First-principles data

Within optB88-vdW, C2I4O2Pt2 (C2/c, No. 15) ((001) biaxial strain, ε∥ = -2.25%, ε⊥ = 0) (remark: doubtful) is found to have a hole mass (harmonic mean over directions) of 2.066 m_e.
Within GLLB-SC, In3GaSe4 (P3m1) is found to have a hole mass (harmonic mean over directions) of 0.240 m_e.
Sc6WO12 (R-3, No. 148) (-2% strain applied along the [1-100] axis) was studied in r²SCAN, where its hole mass (harmonic mean over directions) equals 1.159 m_e, its energy relative to the unstrained cell equals 2.742 meV/atom and its uniaxial stress, positive in tension equals -3.641 GPa.
Within r²SCAN, Cd4Zn4Se7Te (Pmm2, No. 25) (applied [001]–[100] shear of +4.5%) is found to have a hole mass (harmonic mean over directions) of 0.284 m_e, an energy relative to the unstrained cell of 4.653 meV/atom and a shear stress of 1.248 GPa.